First-principles data

Crystal  Case  Theory  Remark  Result
a free-standing (011) film of 8 cation layers cut from polar orthorhombic (Pca21) Hf0.5Zr0.5O2  polar axis c, Hf and Zr in alternate planes, 1×2 cell, with 1 × (OH⁻ added on the positive face and H⁺ added on the negative face) per 75 Å² cell  one-shot HSE06 on r2SCAN+rVV10 orbitals and geometries  not checked against measurements; sensitive to the arrangement of H; the k-mesh can miss a band edge  electron affinity (from the bulk band edge, polarization's negative face) 1.64 eV
a free-standing (111) film of 5 cation layers cut from cubic (fluorite, Fm-3m) CeO2  with 3 × (O replaced by 2 F) on each face per 51 Å² cell  r2SCAN+rVV10  not checked against measurements; the k-mesh can miss a band edge  electron affinity (from the bulk band edge, mean of both faces) 5.54 eV